DFT results

Calculations on a ferroelectric Pca2_1 Hf$_{0.5}$Zr$_{0.5}$O$_2$(111) film sandwiched between Ru(0001) electrodes under short-circuit conditions (6 cation planes thick, ordered alloy, hcp Ru strained to fit the film, abrupt single-domain model, polarization counted from cubic fluorite, polarized from bottom to top, with one added H atom just above cation plane 5 from the bottom (by its place in the cubic fluorite), one per 45 Å², neutral cell) with PBEsol with a finer k-mesh on r2SCAN+rVV10 geometries (remark: not checked against measurements) yield a formation energy of the added H (relative to H2 at 0 K, uncorrected) of 0.37 eV.